Simulation summary

We ran r2SCAN+SOC on cesium uranyl bromide (Cs2UO2Br4) [P2_1/c, monoclinic] and found that its valence-band spin splitting Δ_v is 0.00 meV, its coefficient α of the SOC-induced valence-band spin splitting is 0.00 eV Å, its spin-orbit-induced spin splitting in the conduction band is 0.00 meV and its SOC-induced spin-splitting parameter α (conduction band) is 0.00 eV Å.

When Ca3Cu2Zn3 [Cmcm, orthorhombic] is calculated with r2SCAN, the mean atomic volume is 21.0 Å³ per atom.